compound; symmetry; theory; remark; electron band mass [m_e]
Rb2KInI3Br; Pm; DFT-PBEsol; doubtful; 0.48
BaCa3H4N4; I4mm; DFT-PBEsol; -; 0.32
CdMgS6Zn4; P3m1, trigonal; r2SCAN+D3(BJ); -; 0.22
CaPtSe6; P-1, triclinic; DFT-r2SCAN; doubtful; 0.43
Al3As2Cd3SbSe3; Cm, monoclinic; r2SCAN-L; -; 0.11
Ag3Br6Lu; R3, rhombohedral; DFT (LDA); -; 0.23
CaLi2S2; P-3m1; mBEEF; -; 0.75
Tl2Cu6Se3S; Cm; DFT-r2SCAN; doubtful; 0.33
Br3Cl3N2Y4; Cm, monoclinic; DFT-PBEsol; -; 1.37
Cs2F6InRb; R-3, rhombohedral; DFT-r2SCAN; -; 0.51
CaSe4TeZn4; Imm2, orthorhombic; rVV10; -; 0.10
Sn3Pb2SeTe4; C2/m; DFT-HSE06; doubtful; 0.13
BaSrZnAs2; Cmc21; DFT-r2SCAN; -; 0.16
ZnCdSn2P3As; P1; DFT-HSE06; -; 0.08
Hg5MgS3Se3; P3m1, trigonal; DFT-HSE06; -; 0.05
HfTa2WO10; P4mm; mBEEF; -; 1.00
Hf2Nb5S12Ta; P1, triclinic; TPSS; -; 0.53
C2CsInS6; R-3, rhombohedral; mBJ; -; 1.00
LaNbS4; C2/c, monoclinic; DFT-r2SCAN; -; 0.53
Rb2Sb2STe2Se; P1; r2SCAN+D3(BJ); -; 0.54
I2MgZn; P6_3/mmc, hexagonal; vdW-DF3-opt2; -; 0.48
InAlGaAs2P; Cm; LAK; -; 0.18
PbSc2HfO6; R3; DFT-PBEsol; -; 1.06
Ba3Y2S6; I4/mmm; r2SCAN-L; -; 1.04